Ga₄PN₂As (#25) by MACE-MPA-0 (machine-learned potential) => energy of mixing from Ga4P3As and Ga4N3As in the Pmm2 structure 109.2 meV/atom